Simulation summary

Formula	Symmetry	Functional	Remark	Highest optical phonon frequency at Γ [cm-1]
CdCl6Sn	R-3, no. 148	DFT (LDA)	without LO-TO splitting	301